Calculated properties

r2SCAN + transition-state theory gives H_i in a-In-W-Zn-O (In:W:Zn = 3:1:2) (155-atom sample no. 3) (remark: a learned potential made the glass; the activation energy is too high, to judge by measurements on In-Ga-Zn oxides) a log D (base 10, D in cm²/s) for the +1 charge state at 100 °C of -18.1, a log D (base 10, D in cm²/s) for the +1 charge state at 200 °C of -14.6, a log D (base 10, D in cm²/s) for the +1 charge state at 300 °C of -12.4 and a log D (base 10, D in cm²/s) for the +1 charge state at 400 °C of -10.8.
PBE0-D3(BJ)/SMD//B3LYP-D4 predicts that the aqueous cleavage of the Ge-O bond of Ge(OH)F2-OSiH3 (a cluster model of SiGe's oxide) by H2O2 (keeping its O-O bond) (3 further explicit waters, etchant at 1 mol/L, associative path) (remark: this method missed its lab check; the change with temperature is unreliable; another of the molecules may react from a side branch more easily) has a per-bond log10 TST rate (rate in s⁻¹) for 1 M etchant at T = 80 °C of 5.7.